BN (F-43m), interstitial Mg, neutral by HSE06 hybrid DFT (remark: from a small supercell, whose images affect the defect strongly) => on-site force constant of Mg along the softest direction 30.0 eV/Å², middle eigenvalue of the on-site force-constant matrix of Mg 30.7 eV/Å², on-site spring constant k_max of magnesium in the direction of greatest stiffness 62.9 eV/Å²